First-principles data

We ran PET-OMat-S (machine-learned potential) on CuBiSeO (P4/nmm) (at 5 GPa) and found that its wavenumber of the lowest-lying optical phonon at the Brillouin zone centre (negative if imaginary) is 60.68 cm⁻¹.